Simulation summary

DD-r²SCAN + one-dimensional multiphonon theory with HSE06 coupling gives Ni on Hf's site in monoclinic HfO2 [P21/c] (net spin 1 μB at charge -1 and 2 μB at charge -2) (remark: the spin is unsure; the host also self-traps holes; from an extrapolated curve; near or past the s-wave limit, so it only shows fast capture; depends on where the coupling is taken; such values missed their lab check badly, and real capture can be far faster) a direct multiphonon capture cross-section at 300 K (hole capture at charge -2) of 7e-15 cm².